Simulation summary

With the learned potential PET-MAD, at its own relaxed structure and not DFT's, we obtain for Hg2 P2 Sr1 (I4/mmm) a MLIP-relaxed volume of 23.68 Å³ per atom, a ML-potential energy of formation for structures optimised with the same potential of -0.249 eV atom⁻¹ and a MLIP energy above competing phases (MLIP-relaxed structures) of 331 meV atom⁻¹.
With the learned potential PET-MAD, at its own relaxed structure and not DFT's, we obtain for Ac2 O8 Sr5 (I4/mmm) a MLIP-relaxed volume of 18.46 Å³ per atom, a ML-potential energy of formation for structures optimised with the same potential of -3.011 eV atom⁻¹ and a MLIP energy above competing phases (MLIP-relaxed structures) of 171 meV atom⁻¹.
Calculations on Na1 Si2 Te2 (P-3m1) with the learned potential PET-MAD, at its own relaxed structure and not DFT's yield a MLIP-relaxed volume of 27.49 Å³ per atom, a ML-potential energy of formation for structures optimised with the same potential of -0.202 eV atom⁻¹ and a MLIP energy above competing phases (MLIP-relaxed structures) of 247 meV atom⁻¹.
With the learned potential PET-OMATPES, at its own relaxed structure and not DFT's, we obtain for Ni1 Y6 Zn2 (Immm) a MLIP-relaxed volume of 25.80 Å³ per atom, a ML-potential energy of formation for structures optimised with the same potential of -0.260 eV atom⁻¹ and a MLIP energy above competing phases (MLIP-relaxed structures) of 25 meV atom⁻¹.
Calculations on Ce1 Cu1 Ru1 (Cmcm) with the learned potential PET-OMATPES, at its own relaxed structure and not DFT's yield a MLIP-relaxed volume of 17.96 Å³ per atom, a ML-potential energy of formation for structures optimised with the same potential of -0.253 eV atom⁻¹ and a MLIP energy above competing phases (MLIP-relaxed structures) of 43 meV atom⁻¹.
Calculations on CsFeUO5 (P-3m1) with the learned potential PET-OMATPES, at its own relaxed structure and not DFT's yield a MLIP-relaxed volume of 18.25 Å³ per atom, a ML-potential energy of formation for structures optimised with the same potential of -2.537 eV atom⁻¹ and a MLIP energy above competing phases (MLIP-relaxed structures) of 38 meV atom⁻¹.
Calculations on Mg1 O6 Si1 V2 (P-1) with the learned potential PET-OMATPES, at its own relaxed structure and not DFT's yield a MLIP-relaxed volume of 10.15 Å³ per atom, a ML-potential energy of formation for structures optimised with the same potential of -2.751 eV atom⁻¹ and a MLIP energy above competing phases (MLIP-relaxed structures) of 80 meV atom⁻¹.
With the learned potential PET-MAD, at its own relaxed structure and not DFT's, we obtain for Ga1 K1 S6 Sn2 (P1) a MLIP-relaxed volume of 26.88 Å³ per atom, a ML-potential energy of formation for structures optimised with the same potential of -0.771 eV atom⁻¹ and a MLIP energy above competing phases (MLIP-relaxed structures) of 20 meV atom⁻¹.
Calculations on N6 W2 Y1 Zr1 (R3) with the learned potential PET-MAD, at its own relaxed structure and not DFT's yield a MLIP-relaxed volume of 12.00 Å³ per atom, a ML-potential energy of formation for structures optimised with the same potential of -1.110 eV atom⁻¹ and a MLIP energy above competing phases (MLIP-relaxed structures) of 39 meV atom⁻¹.
With the learned potential PET-OMATPES, at its own relaxed structure and not DFT's, we obtain for Ba2 H5 Ni1 Rb1 (I4/mcm) a MLIP-relaxed volume of 17.97 Å³ per atom, a ML-potential energy of formation for structures optimised with the same potential of -0.451 eV atom⁻¹ and a MLIP energy above competing phases (MLIP-relaxed structures) of 72 meV atom⁻¹.
Calculations on Ca2 Co1 Ni2 Rh1 (C2/m) with the learned potential PET-OMATPES, at its own relaxed structure and not DFT's yield a MLIP-relaxed volume of 16.01 Å³ per atom, a ML-potential energy of formation for structures optimised with the same potential of -0.185 eV atom⁻¹ and a MLIP energy above competing phases (MLIP-relaxed structures) of 30 meV atom⁻¹.
With the learned potential PET-MAD, at its own relaxed structure and not DFT's, we obtain for Cl4 Li1 Ti1 (C2) a MLIP-relaxed volume of 21.43 Å³ per atom, a ML-potential energy of formation for structures optimised with the same potential of -1.899 eV atom⁻¹ and a MLIP energy above competing phases (MLIP-relaxed structures) of 60 meV atom⁻¹.
With the learned potential PET-MAD, at its own relaxed structure and not DFT's, we obtain for Be4 Rh4 Y1 (P4/nmm) a MLIP-relaxed volume of 12.88 Å³ per atom, a ML-potential energy of formation for structures optimised with the same potential of -0.629 eV atom⁻¹ and a MLIP energy above competing phases (MLIP-relaxed structures) of 64 meV atom⁻¹.
With the learned potential PET-OMATPES, at its own relaxed structure and not DFT's, we obtain for C3 Ni7 Ta6 (I4mm) a MLIP-relaxed volume of 12.22 Å³ per atom, a ML-potential energy of formation for structures optimised with the same potential of -0.390 eV atom⁻¹ and a MLIP energy above competing phases (MLIP-relaxed structures) of 93 meV atom⁻¹.
With the learned potential PET-OMATPES, at its own relaxed structure and not DFT's, we obtain for H5 Mg1 Ni2 (Cmmm) a MLIP-relaxed volume of 6.97 Å³ per atom, a ML-potential energy of formation for structures optimised with the same potential of -0.146 eV atom⁻¹ and a MLIP energy above competing phases (MLIP-relaxed structures) of 3 meV atom⁻¹.
With the learned potential PET-OMATPES, at its own relaxed structure and not DFT's, we obtain for Cr1 La1 Se3 (Pnma) a MLIP-relaxed volume of 23.65 Å³ per atom, a ML-potential energy of formation for structures optimised with the same potential of -1.618 eV atom⁻¹ and a MLIP energy above competing phases (MLIP-relaxed structures) of 42 meV atom⁻¹.
Calculations on MnRhS3 (Pna21) with the learned potential PET-OMATPES, at its own relaxed structure and not DFT's yield a MLIP-relaxed volume of 16.49 Å³ per atom, a ML-potential energy of formation for structures optimised with the same potential of -0.714 eV atom⁻¹ and a MLIP energy above competing phases (MLIP-relaxed structures) of 67 meV atom⁻¹.
With the learned potential PET-OMATPES, at its own relaxed structure and not DFT's, we obtain for W3TcFe (R3m) a MLIP-relaxed volume of 14.94 Å³ per atom, a ML-potential energy of formation for structures optimised with the same potential of 0.122 eV atom⁻¹ and a MLIP energy above competing phases (MLIP-relaxed structures) of 122 meV atom⁻¹.
With the learned potential PET-OMATPES, at its own relaxed structure and not DFT's, we obtain for Ca3 O9 U2 (C2/c) a MLIP-relaxed volume of 15.24 Å³ per atom, a ML-potential energy of formation for structures optimised with the same potential of -3.362 eV atom⁻¹ and a MLIP energy above competing phases (MLIP-relaxed structures) of 106 meV atom⁻¹.
Calculations on Al1 Cu1 Pd1 Pt1 (P4/nmm) with the learned potential PET-MAD, at its own relaxed structure and not DFT's yield a MLIP-relaxed volume of 13.67 Å³ per atom, a ML-potential energy of formation for structures optimised with the same potential of -0.689 eV atom⁻¹ and a MLIP energy above competing phases (MLIP-relaxed structures) of 16 meV atom⁻¹.
With the learned potential PET-OMATPES, at its own relaxed structure and not DFT's, we obtain for Np4Se5S4 (P-42m) a MLIP-relaxed volume of 23.95 Å³ per atom, a ML-potential energy of formation for structures optimised with the same potential of -1.530 eV atom⁻¹ and a MLIP energy above competing phases (MLIP-relaxed structures) of 122 meV atom⁻¹.
Calculations on Hf1 Li1 O4 Sc1 (I-4m2) with the learned potential PET-MAD, at its own relaxed structure and not DFT's yield a MLIP-relaxed volume of 11.90 Å³ per atom, a ML-potential energy of formation for structures optimised with the same potential of -3.463 eV atom⁻¹ and a MLIP energy above competing phases (MLIP-relaxed structures) of 41 meV atom⁻¹.
Calculations on Al3 Os3 Th4 (P6_3mc) with the learned potential PET-MAD, at its own relaxed structure and not DFT's yield a MLIP-relaxed volume of 23.20 Å³ per atom, a ML-potential energy of formation for structures optimised with the same potential of -0.133 eV atom⁻¹ and a MLIP energy above competing phases (MLIP-relaxed structures) of 402 meV atom⁻¹.
Calculations on Bi2AuS3Cl (Cm) with the learned potential PET-MAD, at its own relaxed structure and not DFT's yield a MLIP-relaxed volume of 30.28 Å³ per atom, a ML-potential energy of formation for structures optimised with the same potential of -0.436 eV atom⁻¹ and a MLIP energy above competing phases (MLIP-relaxed structures) of 77 meV atom⁻¹.